Simulation summary

Task: estimate the WC result for a neutral Pt vacancy defect (VPt) (site 2 of 3) in Pt5Sn (space group Cmmm, No. 65) (36-atom cell, Sn-rich growth conditions) (remark: doubtful: it includes the strain energy of another functional's geometry).
Answer: formation energy E_f 0.93 eV

Q: What does PET-MAD-S 1.6 (machine-learned potential) give for a neutral Sn-on-Se antisite (next to 1 Ca and 5 Sn) in CaSn3Se4 (space group Cmmm) (32-atom cell, from the pure elements)?
A: The formation energy E_f is 2.46 eV.

Q: What does r2SCAN+SOC give for a neutral Mo vacancy defect (VMo) (site 3 of 4) in Mo7Ta (space group P4/mmm, No. 123) (32-atom cell, Ta-rich growth conditions) (remark: doubtful: it includes the strain energy of another functional's geometry)?
A: The formation energy E_f is 3.62 eV.

Task: estimate the r2SCAN+SOC result for AuSn2(001) surface (space group C2/c, No. 15) (film thickness 10.7 Å).
Answer: work function Φ 4.36 eV

Task: estimate the HSE06 result for Cl6NbRb(11-20) surface (space group R-3, No. 148) (film thickness 4.7 Å).
Answer: calculated direct band gap 3.651 eV

Q: What does MVS give for a (010)-oriented slab of Mo2Nb3Ru (approx. thickness: 14 Å, orientation: {110} (parent cubic basis), substitution: Pt for outermost Ru) (remark: doubtful)?
A: The electronic density of states near the Fermi level (within about 0.2 eV) is 0.702 states/eV per atom.

Task: estimate the HSE03 result for Fe incorporated on the Ni sublattice (FeNi) in CaNi4Sn2 (space group I4/mcm, No. 140) (1 in every 16 substituted) (remark: doubtful).
Answer: net spin magnetisation per cell 5.444 μ_B

Task: estimate the PBEsol result for As2BaCrCu(100) surface (space group I-4m2, No. 119) (film thickness 6.1 Å) (remark: doubtful: the cells may differ in a second way, such as a distortion that only some of them made, so their differences needn't come from the stated change).
Answer: E_surf 1.01 J m-2